Computed values

r2SCAN run on cubic Na4MoWO8 [F-43m, #216] (remark: doubtful: it includes the strain energy of another functional's geometry) finished: excess enthalpy over a mechanical mixture of Fd-3m Na2MoO4 and Fd-3m Na2WO4 = 0.011 meV atom⁻¹